gaseous ZrH2F, name: fluorodihydridozirconium | binary-encounter-Bethe (BEB) theory on Hartree-Fock orbitals with an ωB97M-V threshold (remark: not checked against measurements; Hartree-Fock's electronic state may differ from DFT's) | maximum total EI cross section 6.48 Å² | electron energy at the ionization cross section maximum 73 eV